DFT results

gaseous CrBr4, name: chromium tetrabromide by B2GP-PLYP-D3(BJ)//ωB97X-D3(BJ) (remark: not checked against measurements; spin-contaminated; a ground state's spin is unsure) → adiabatic IP 9.61 eV
gaseous SiHF2Br, name: bromodifluorosilane by r²SCAN-D4//ωB97X-D3(BJ) → adiabatic IP 11.15 eV
gaseous RhO3, name: rhodium trioxide by PBE0-D3(BJ)//ωB97X-D3(BJ) (remark: not checked against measurements; a ground state's spin is unsure) → adiabatic IP 11.25 eV
gaseous Zn(iPr)2, name: diisopropylzinc by ωB97M-V//ωB97X-D3(BJ) (remark: not checked against measurements) → adiabatic IP 7.67 eV